DD-r2SCAN + one-dimensional multiphonon theory with HSE06 coupling run on monoclinic HfO2 [P21/c], Re on Hf's site, net spin 1 μB at charge -2 and 0 μB at charge -3, in a metastable form at charge -2 (remark: one charge is never the lowest (negative U); such values missed their lab check badly, and real capture can be far faster) finished: direct multiphonon capture cross-section at 300 K (electron capture at charge -2) = 1.2e-18 cm²
HISS + one-dimensional multiphonon theory with HSE06 coupling run on β-Si3N4, germanium on the nitrogen site, N site with 3 Si ligands, mean bond length 1.73 Å, net spin moment 1 μB when the charge is +2 and 0 μB when it is +1 (remark: one charge is never the lowest (negative U); such values missed their lab check badly, and real capture can be far faster) finished: direct multiphonon capture cross-section at 300 K (hole capture at charge +1) = 6.5e-22 cm²
HSE06 + one-dimensional multiphonon theory run on GaN, silver on the gallium site, spin state with total moment 1 μB for defect charge -1 and 0 μB for defect charge -2, metastable form of the defect at charge -1 (remark: the carrier changes its orbital on the way; other routes probably dominate; depends on where the coupling is taken; such values missed their lab check badly, and real capture can be far faster) finished: direct multiphonon capture cross-section at 300 K (electron capture at charge -1) = 1.4e-24 cm², direct multiphonon capture cross-section at 450 K (electron capture at charge -1) = 7e-24 cm², direct multiphonon capture coefficient at 300 K (electron capture at charge -1) = 3.8e-17 cm³/s, activation energy of the capture cross-section near 300 K (electron capture at charge -1) = 0.09 eV
HSE06 + one-dimensional multiphonon theory run on InGaZnO4 [P2/m], Pt on Ga's site, with its cations ordered, net spin 1 μB at charge 0 and 0 μB at charge -1 (remark: from an extrapolated curve; other routes probably dominate; such values missed their lab check badly, and real capture can be far faster) finished: direct multiphonon capture cross-section at 300 K (hole capture at charge -1) = 2.7e-19 cm², direct multiphonon capture cross-section at 150 K (hole capture at charge -1) = 2.7e-20 cm², direct multiphonon capture cross-section at 450 K (hole capture at charge -1) = 1.5e-18 cm², direct multiphonon capture coefficient at 300 K (hole capture at charge -1) = 2.2e-12 cm³/s, activation energy of the capture cross-section near 300 K (hole capture at charge -1) = 0.11 eV